{"formula": "Ge(001)-(2×1) with all other surface sites capped by H", "case": "reaction B(CH3)3(g) → B(CH3)2* + CH3* (dissociative adsorption) at the two atoms of one dimer (bare Ge and bare Ge), 2.56 nm² cell", "xc": "rev-vdW-DF2//r2SCAN+rVV10", "remark": "not checked against measurements", "adsorption energy before reaction (negative if bound) [eV]": -0.37, "reaction energy (from the separated reactants to the product) [eV]": -1.02}
{"formula": "(111)-oriented Si surface capped with Cl atoms", "case": "reaction GeCl2(g) + Cl* → GeCl3* (insertion in a surface bond) at a surface Si atom, 1.15 nm² cell", "xc": "HSE06-D3(BJ)//r2SCAN+rVV10 with a ωB97M-V cluster correction", "remark": "not checked against measurements", "adsorption energy before reaction (negative if bound) [eV]": -0.37, "reaction energy (from the separated reactants to the product) [eV]": 0.58}
{"formula": "β-Si3N4(0001) terminated with 6.0 NH2 and 6.0 NH groups per nm²", "case": "reaction Ru(chd)(CO)3 → Ru(chd)(CO)2* + CO (neutral ligand's displacement; chd = 1,3-cyclohexadiene), 1.50 nm² cell", "xc": "rev-vdW-DF2//r2SCAN+rVV10", "remark": "not checked against measurements", "adsorption energy before reaction (negative if bound) [eV]": -0.51, "reaction energy (from the separated reactants to the separated products) [eV]": 0.57, "reaction energy (from the separated reactants to the separated products, at the best site found) [eV]": 0.50, "reaction energy (from the separated reactants to the adsorbed products, before desorption) [eV]": 0.52, "desorption energy of the gaseous product [eV]": 0.05}
{"formula": "Si(001)-(2×1) with all other surface sites capped by H", "case": "reaction SiCl4(g) → SiCl3* + Cl* (dissociative adsorption; SiCl3 goes to the Ge atom and Cl to the Si atom) at the two atoms of one dimer (bare Si and bare Ge), 2.36 nm² cell", "xc": "r2SCAN+rVV10", "remark": "not checked against measurements", "adsorption energy before reaction (negative if bound) [eV]": -0.40, "reaction energy (from the separated reactants to the product) [eV]": -2.36}
{"formula": "H-covered diamond(111)", "case": "reaction CH3(g) + H* → CH4(g) (abstraction by a radical) at a surface C atom, 0.88 nm² cell", "xc": "ωB97M-V//r2SCAN+rVV10", "remark": "not checked against measurements", "adsorption energy before reaction (negative if bound) [eV]": -0.14, "reaction energy (from the separated reactants to the separated products) [eV]": -0.20, "reaction energy (from the separated reactants to the adsorbed products, before desorption) [eV]": -0.37, "desorption energy of the gaseous product [eV]": 0.17}
{"formula": "amorphous Al2O3 (7.2 F nm⁻²)", "case": "ligand transfer F* + SiHCl(CH3)2 → Cl* + SiHF(CH3)2, which hands Cl to a top Al atom (originally bonded to 2 O and 2 F), 1.11 nm² cell", "xc": "rev-vdW-DF2//r2SCAN+rVV10", "remark": "not checked against measurements; one patch of a glass that a learned potential made; the surface is metastable, as it has a lower form", "adsorption energy before reaction (negative if bound) [eV]": -0.78, "reaction energy (from the separated reactants to the separated products) [eV]": -0.12, "reaction energy (from the separated reactants to the adsorbed products, before desorption) [eV]": -0.44, "desorption energy of the gaseous product [eV]": 0.33}
{"formula": "α-cristobalite SiO2(101) with single silanols (one OH per surface Si) at 4.9 per nm²", "case": "reaction O-H* + Hf(OiPr)4 → O-Hf(OiPr)3* + iPrOH (first ligand exchange), 1.63 nm² cell", "xc": "rev-vdW-DF2//r2SCAN+rVV10", "remark": "not checked against measurements", "adsorption energy before reaction (negative if bound) [eV]": -1.43, "reaction energy (from the separated reactants to the separated products) [eV]": -1.20, "reaction energy (from the separated reactants to the adsorbed products, before desorption) [eV]": -1.97, "desorption energy of the gaseous product [eV]": 0.76}
{"formula": "clean Si(001)-2×1 having a lone gallium atom in the subsurface position just under the site", "case": "reaction SiH4(g) → SiH3* + H* (dissociative adsorption) at the two atoms of one dimer (bare Si and bare Si), 2.36 nm² cell", "xc": "rev-vdW-DF2//r2SCAN+rVV10", "remark": "not checked against measurements", "adsorption energy before reaction (negative if bound) [eV]": -0.35, "reaction energy (from the separated reactants to the product) [eV]": -1.99}
{"formula": "bare (-111) surface of monoclinic HfO2", "case": "ligand transfer O* + SOCl2 → O-SOCl* + Cl*, which hands Cl to a top Hf atom (originally bonded to 6 O), 1.31 nm² cell", "xc": "ωB97M-V//r2SCAN+rVV10", "remark": "not checked against measurements", "adsorption energy before reaction (negative if bound) [eV]": -1.26}
{"formula": "otherwise H-terminated 4H-SiC(000-1)", "case": "reaction C2H2(g) → C2H2* (addition to dangling bonds; one C atom bonds to the bare site) at a bare C atom, a neighbouring C bears H, 0.98 nm² cell", "xc": "HSE06-D3(BJ)//r2SCAN+rVV10", "remark": "not checked against measurements", "adsorption energy before reaction (negative if bound) [eV]": -0.28, "reaction energy (from the separated reactants to the product) [eV]": -1.50}
{"formula": "fluorinated monoclinic ZrO2(-111), with 18.0 F per nm²", "case": "etch step HBr(g) → Br (on 1 Zr) + H (on 1 O) (HBr splitting its H-Br bond, starting over Zr and O), 1.33 nm² cell", "xc": "r2SCAN+rVV10", "remark": "not checked against measurements; the surface is metastable, as it has a lower form", "adsorption energy before reaction (negative if bound) [eV]": -0.36}
{"formula": "fluorinated wurtzite ZnO(10-10) with 11.9 F/nm²", "case": "ligand transfer F* + In(CH3)3 → CH3* + InF(CH3)2, which hands CH3 to a top Zn atom (originally bonded to 4 F and 1 O), 1.34 nm² cell", "xc": "HSE06-D3(BJ)//r2SCAN+rVV10", "remark": "not checked against measurements; the surface is metastable, as it has a lower form", "adsorption energy before reaction (negative if bound) [eV]": -0.87, "reaction energy (from the separated reactants to the separated products) [eV]": 0.32, "reaction energy (from the separated reactants to the adsorbed products, before desorption) [eV]": -1.22, "desorption energy of the gaseous product [eV]": 1.55, "reaction energy (from the separated reactants to the separated products, in the surface's lowest form found) [eV]": 0.23}
{"formula": "otherwise H-covered Si(001)-2×1, with one P atom in the nearest like top site that isn't bonded to the site", "case": "reaction Ge2H6(g) → GeH3* + GeH3* (dissociative adsorption) at the two atoms of one dimer (bare Si and bare Si), no H on P, 2.36 nm² cell", "xc": "HSE06-D3(BJ)//r2SCAN+rVV10", "remark": "not checked against measurements", "adsorption energy before reaction (negative if bound) [eV]": -0.74, "reaction energy (from the separated reactants to the product) [eV]": -2.90}
{"formula": "fluorinated β-Ga2O3(010), with 2.9 terminal F and 8.7 bridging F per nm²", "case": "etch step *GaF3 + HF(g) → *GaF3-F + H (on 1 O) (HF splitting its H-F bond), 1.37 nm² cell", "xc": "r2SCAN+rVV10", "remark": "not checked against measurements; the surface is metastable, as it has a lower form", "adsorption energy before reaction (negative if bound) [eV]": -1.39, "reaction energy (from the separated reactants to the product) [eV]": -0.96}
{"formula": "MgO(100) (clean surface)", "case": "etch step SF4(g) → F (on 1 Mg) + SF3 (on 2 Mg and 1 O) (SF4 breaking its S-F bond), 1.41 nm² cell", "xc": "rev-vdW-DF2//r2SCAN+rVV10", "remark": "not checked against measurements; the path starts from an adduct", "adsorption energy before reaction (negative if bound) [eV]": -1.29}
{"formula": "NH2/H-terminated AlN(10-10), with one NH2 per surface Al and one H per surface N", "case": "reaction N-H* + ZrCp(NMe2)3 → N-Zr(C5H5)(NMe2)2* + HNMe2 (first ligand exchange), 0.93 nm² cell", "xc": "ωB97M-V//r2SCAN+rVV10", "remark": "not checked against measurements", "adsorption energy before reaction (negative if bound) [eV]": -1.03, "reaction energy (from the separated reactants to the separated products) [eV]": -0.55, "reaction energy (from the separated reactants to the separated products, at the best site found) [eV]": -0.73, "reaction energy (from the separated reactants to the adsorbed products, before desorption) [eV]": -0.38}
{"formula": "bare GaP (001) slab with a mixed-dimer 2×4 reconstruction", "case": "reaction SiH4(g) → SiH3* + H* (dissociative adsorption; SiH3 goes to the P atom and H to the Ga atom) at the two atoms of one dimer (bare Ga and bare P), 2.36 nm² cell", "xc": "RPBE//r2SCAN+rVV10", "remark": "not checked against measurements", "adsorption energy before reaction (negative if bound) [eV]": 0.05, "reaction energy (from the separated reactants to the product) [eV]": -0.42}
{"formula": "sixfold-coordinated site on the α-AlF3 (01-12) surface", "case": "ligand transfer F* + SiCl4 → Cl* + SiFCl3, which hands Cl to a top Al atom (originally bonded to 6 F; already with 1 Cl in place of as many F), 1.92 nm² cell", "xc": "HSE06-D3(BJ)//r2SCAN+rVV10", "remark": "not checked against measurements", "adsorption energy before reaction (negative if bound) [eV]": -0.61, "reaction energy (from the separated reactants to the adsorbed products, before desorption) [eV]": 0.40, "reaction energy (from the separated reactants to the separated products, in the surface's lowest form found) [eV]": 0.37}